1. zinc-blende CdS (F-43m): HSE lattice constant a 5.886 Å, density 4.707 g/cm³, mean distance to the nearest neighbour 2.549 Å, shortest distance from S to its first shell of neighbours 2.549 Å, longest distance from S to its first shell of neighbours 2.549 Å; vs experiment: a = 5.83 Å (cF8), density 4.82 g/cm³ (cubic)
2. ZnPd5Sb (P4/mmm): PET-OMAD-S (machine-learned potential) formation energy -0.40 eV per atom
3. double perovskite CoCa2TeO6, AFM stacking of FM (001) layers: N12 magnetic moment 0.00 μB per atom
4. Cu6NiNb2Ti (P4mm): DFT-LDA volume 12.6 Å³ per atom